First-principles data

## Na2NiVF7 in Imma, No. 74, neutral missing Ni atom, periodic cell with 44 atoms
r²SCAN+rVV10 results
remark: not the ground state
net spin magnetisation per cell: 12 Bohr magnetons
maximum spin magnetic moment on a single atom: 1.750 Bohr magnetons

## Sc2SbTe in P4/mmm, No. 123, (110)-oriented surface, 14.5 Å slab
r²SCAN+SOC results
DOS within ~0.2 eV of E_F: 0.523 states/eV per atom

## CsCrTe2 in R-3m, No. 166, neutral Te-on-Cr antisite defect, periodic cell with 28 atoms
r²SCAN+rVV10 results
calculated maximum gap around the Fermi energy: 0.726 eV
calculated gap between the highest occupied and lowest unoccupied levels: 0.000 eV

## LaCoPdSb2 in P4/nmm, No. 129, (110)-oriented surface, 4.5 Å slab
r²SCAN results
E_surf: 0.86 J m-2